First-principles data

## free-standing rutile (P42/mnm) TiO2(001) slab with 10 cation layers, bare
r2SCAN+rVV10 results
remark: not checked against measurements
specific surface energy (mean of both faces): 1.67 J/m^2
abs(E_vac(top face) − E_vac(bottom face)): 0.01 eV